First-principles data

## LaF3 surface with (0001) orientation, reaction La(HCOO)* + 2 F* → La vacancy + LaF2(HCOO)(g) at a top La atom (originally bonded to 9 F), 1.33 nm² cell
RPBE//r2SCAN+rVV10 results
remark: not checked against measurements
energy to desorb the etch product: 2.61 eV

## LaCl3(10-10), reaction La(CO)* + 3 Cl* → La vacancy + LaCl3(CO)(g) at a top La atom (originally bonded to 8 Cl), 1.96 nm² cell
RPBE//r2SCAN+rVV10 results
remark: not checked against measurements
energy to desorb the etch product: 2.05 eV

## surface-fluorinated α-Al2O3(0001), 15.3 F nm⁻², reaction AlH2* + F* → Al vacancy + AlH2F(g) at a top Al atom (originally bonded to 3 O and 3 F), 1.37 nm² cell
rev-vdW-DF2//r2SCAN+rVV10 results
remark: not checked against measurements
energy to desorb the etch product: 3.30 eV

## six-coordinate site of α-AlF3(01-12), reaction Al(dmae)2* + F* → Al vacancy + AlF(dmae)2(g) (dmae = 2-dimethylaminoethoxide) at a top Al atom (originally bonded to 6 F), 1.92 nm² cell
r2SCAN+rVV10 results
remark: not checked against measurements; crowded by its periodic images
energy to desorb the etch product: 5.93 eV

## clean (0001)-oriented surface of La2O3 in the hexagonal phase, reaction LaCl3(PEt3)* + 3 H* (on O) → La vacancy holding 3 H + LaCl3(PEt3)(g) at a top La atom (originally bonded to 6 O), 1.20 nm² cell
ωB97M-V//r2SCAN+rVV10 results
remark: not checked against measurements; a state may be metastable
energy to desorb the etch product: 4.92 eV

## fluorinated beta-Ga2O3(010), 11.6 F/nm², reaction Ga(Me2amd)2* + F* → Ga vacancy + GaF(Me2amd)2(g) (Me2amd = N,N'-dimethylacetamidinate) at a top Ga atom (originally bonded to 3 F and 2 O), 1.37 nm² cell
r2SCAN+rVV10 results
remark: not checked against measurements; a state may be metastable; the surface is metastable, as it has a lower form
energy to desorb the etch product: 5.58 eV

## MnCl2(10-14), reaction Mn(TMEDA)* + 2 Cl* → Mn vacancy + MnCl2(TMEDA)(g) (TMEDA = tetramethylethylenediamine) at a top Mn atom (originally bonded to 5 Cl), 1.58 nm² cell
RPBE//r2SCAN+rVV10 results
remark: not checked against measurements
energy to desorb the etch product: -0.06 eV

## AgCl surface with (100) orientation, reaction Ag(acac)* → Ag vacancy + Ag(acac)(g) at a top Ag atom (originally bonded to 4 Cl), 1.81 nm² cell
RPBE//r2SCAN+rVV10 results
remark: not checked against measurements; the whole slab distorted, so it may not be the real surface
energy to desorb the etch product: 0.23 eV

## NiCl2 surface with (10-14) orientation, reaction Ni(OCH3)* + Cl* → Ni vacancy + NiCl(OCH3)(g) at a top Ni atom (originally bonded to 5 Cl), 1.44 nm² cell
ωB97M-V//r2SCAN+rVV10 results
remark: not checked against measurements
energy to desorb the etch product: 3.90 eV

## fivefold-coordinated site on GaF3(01-12), reaction Ga(NMe2)3* → Ga vacancy + Ga(NMe2)3(g) at a top Ga atom (originally bonded to 5 F), 2.01 nm² cell
rev-vdW-DF2//r2SCAN+rVV10 results
remark: not checked against measurements; a state may be metastable
energy to desorb the etch product: 4.38 eV

## MgCl2 surface with (10-14) orientation, reaction MgBr2* → Mg vacancy + MgBr2(g) at a top Mg atom (originally bonded to 5 Cl), 1.56 nm² cell
rev-vdW-DF2//r2SCAN+rVV10 results
remark: not checked against measurements
energy to desorb the etch product: 2.89 eV

## beta-ZrF4 (-111), reaction Zr(PMe3)2* + 4 F* → Zr vacancy + ZrF4(PMe3)2(g) at a top Zr atom (originally bonded to 6 F), 1.80 nm² cell
RPBE//r2SCAN+rVV10 results
remark: not checked against measurements; a state may be metastable
energy to desorb the etch product: -0.67 eV

## CuCl2 surface with (001) orientation, reaction CuI* + Cl* → Cu vacancy + CuClI(g) at a top Cu atom (originally bonded to 4 Cl), 1.67 nm² cell
HSE06-D3(BJ)//r2SCAN+rVV10 results
remark: not checked against measurements; a lower magnetic state may exist; its electronic state is in doubt
energy to desorb the etch product: 3.60 eV

## ZnF2(110), reaction Zn(py)* + 2 F* → Zn vacancy + ZnF2(py)(g) (py = pyridine) at a top Zn atom (originally bonded to 5 F), 1.65 nm² cell
HSE06-D3(BJ)//r2SCAN+rVV10 results
remark: not checked against measurements
energy to desorb the etch product: 4.09 eV

## SrF2 surface with (111) orientation, reaction Sr(C2H5)* + F* → Sr vacancy + SrF(C2H5)(g) at a top Sr atom (originally bonded to 7 F), 1.29 nm² cell
ωB97M-V//r2SCAN+rVV10 results
remark: not checked against measurements
energy to desorb the etch product: 6.49 eV

## β-ZrF4(100) bearing one additional ZrF4 unit, reaction Zr(hfac)2* + 2 F* → ZrF2(hfac)2(g) at the added Zr atom (originally bonded to 6 F), 1.54 nm² cell
RPBE//r2SCAN+rVV10 results
remark: not checked against measurements
energy to desorb the etch product: -0.77 eV